crystal	space group	functional	remark	energy of mixing from LaCN2F and LaCN2Cl in the P21/m structure [meV/atom]
La₂C₂N₄ClF	Pm, no. 6	r²SCAN	doubtful: the cell and its end members may not have kept one structure	44.30